Simulation summary

Calculations on the reaction O-H* + Ru(acac)3 → O-Ru(acac)2* + Hacac (Ru(acac)3 = tris(acetylacetonato)ruthenium) at a full inhibitor layer of acetic acid (bound by AcOH + OH* → C2H3O2* + H2O; 3.4 per nm²), less one molecule per cell, on a-SiO2 (4.1 OH/nm²) (1.45 nm² cell, gas at 10 Pa) with transition-state theory on optB88-vdW//r²SCAN+rVV10 (remark: not checked against measurements; one patch of a glass that a learned potential made; the slab has a lower form; with estimated vibrations) yield a log10(k_des/s⁻¹) of the gaseous product at 250 °C of 13.0.